At the PBEsol level, Cs₂Ca₂H₂Cl₃F (space group Fmmm, #69) shows a mean atomic volume of 24.6 Å^3/atom.